| Formula | Symmetry | System | Functional | Result |
|---|---|---|---|---|
| CsCr2ThO8 | P-1 | - | r2SCAN+U | Vzz(Th) -23.7 ×10²¹ V/m²; ηQ(Th) 0.13; magnitude of CQ(Th) 1780 MHz; highest ν_NQR(Th) 532 MHz |
| C16H14N2O4 | P-1 | - | r2SCAN+rVV10 | electron effective mass along an axis tilted 21 degrees from [1−11] 0.82 m0; electron effective mass along an axis tilted 5 degrees from [111] 2.6 m0; electron effective mass along an axis tilted 26 degrees from [10−1] 18 m0 |
| RbKNa2I4 | P2/m | - | r2SCAN+rVV10 | conduction-band density-of-states effective mass 0.31 m0; effective conduction band density of states (300 K) 4.4e+18 per cm³; gap to the next-higher conduction band 0.86 eV; effective hole mass 2.5 m0; hole DOS mass mdh 4.5 m0; effective valence band density of states (300 K) 2.4e+20 per cm³ |
| tantalum digermanide | P4/nmm | - | r2SCAN | density of states at the Fermi energy 0.34 per eV per atom |
| Sc2HfP | Cmcm | - | r2SCAN | density of states at the Fermi energy 0.66 per eV per atom |
| MgTa2Ni9 | P4/mmm | - | r2SCAN | real part of the dielectric constant at a wavelength of 633 nm 5.8; ε2 at 633 nm 39 |
| Sr2Pt4Sn3Si | P-4m2 | - | r2SCAN | Pt 5d electron count per atom (filled states) 9.1; EF-referenced center of mass of the occupied Pt 5d partial DOS -3.53 eV; Sn 5s electron count per atom (filled states) 1.5; EF-referenced center of mass of the occupied Sn 5s partial DOS -7.85 eV; Sn 5p electron count per atom (filled states) 2.9; EF-referenced center of mass of the occupied Sn 5p partial DOS -3.38 eV |
| Y3In3TiTe8 | R-3m | - | r2SCAN+rVV10 | ⟨V_Bader⟩(Y) 16.5 Å3; ⟨V_Bader⟩(In) 27.6 Å3; ⟨V_Bader⟩(Ti) 12.0 Å3; ⟨V_Bader⟩(Te) 43.2 Å3 |
| SrAl2Sb2 | R-3m | - | r2SCAN+rVV10 | magnitude of CQ(Al) 9.65 MHz; highest ν_NQR(Al) 2.90 MHz; Vzz(Sb) -10.1 ×10²¹ V/m²; ηQ(Sb) 0.00; magnitude of CQ(Sb) 132 MHz; highest ν_NQR(Sb) 39.6 MHz |
| Sc3Ir5B2 | P4/mbm | - | r2SCAN | ⟨V_Bader⟩(Sc) 9.4 Å3; ⟨V_Bader⟩(Ir) 19.7 Å3; ⟨V_Bader⟩(B) 6.5 Å3 |
| AcP3N6 | Ibam | - | r2SCAN + spin-orbit coupling | valence-band spin-splitting energy 0.00 meV; spin-splitting parameter α of the valence band 0.00 eV Å; spin splitting of the conduction band 0.00 meV; conduction-band spin-splitting coefficient α 0.00 eV Å |
| FrBaSb | Pnma | 121Sb Mössbauer spectrum | r2SCAN+rVV10 | Sb isomer shift δ (vs. InSb) 1.02 mm/s; quadrupole coupling eQV_zz at the Sb site -1.43 mm/s; Vzz(Sb) 3.27 ×10²¹ V/m²; ηQ(Sb) 0.16 |